Computed values

mBEEF gives a neutral vacancy on the K sublattice in K₂VBr₆ [Fm3̄m] (36-atom host supercell) a N(E) within ~0.4 eV of EF of 0.408 states/eV per atom, a spin polarisation of the electronic states near the Fermi level of 82.84 %, a total magnetic moment per cell of 3 μ_B and a max. atomic spin moment ms of 1.097 μ_B.
HISS gives a neutral vacancy on the Pt sublattice in PtCu [I4₁/amd] (32-atom host supercell) a N(E) within ~0.4 eV of EF of 0.399 states/eV per atom.
PBEsol gives Au₄Al₃ [I4/mmm] a N(E) within ~0.4 eV of EF of 0.190 states/eV per atom.
HSE06 gives Sc₂PdGa₃ [P6₃/mmc] a N(E) within ~0.4 eV of EF of 0.594 states/eV per atom.